Calculated properties

MS2 predicts that tin substituting for lead in beta-plumbic oxide (1-in-8 replacement) (remark: doubtful: it includes the strain energy of another functional's geometry) has an energy of substitution of -2.7 eV.
r²SCAN predicts that Ag substituting for Cu in RuCo2Cu (P4/mmm) (1 in 8) (remark: doubtful: it includes the strain energy of another functional's geometry) has an energy of substitution of 1.1 eV.